Calculated properties

We ran r²SCAN ΔSCF on r²SCAN+rVV10 geometries on a surface P atom (bonded to 3 In, and to Ti of the adsorbate; 0.2 Å below the adsorbate-free surface's top heavy atom) beside the adsorbed product of the step Ti(NMe2)4 → Ti(NMe2)3* + NMe2* on clean InP(110) slab (surface concentration Γ = 0.68 nm⁻²) (remark: its lab check passed, but had no case like this; the product may have lower forms) and found that its binding energy E<sub>b</sub> of the phosphorus 2p3/2 level with respect to the vacuum level of the surface without adsorbates (calibrated to one measured line) is 133.38 eV, its phosphorus 2p3/2 core-electron binding energy shift (ΔCEBE) from the same level in the substrate is 0.06 eV, its initial-state component of the P 2p3/2 binding energy shift with respect to the substrate line is -0.11 eV and its final-state relaxation term in BE(P 2p3/2) − BE(substrate P 2p3/2) is 0.17 eV.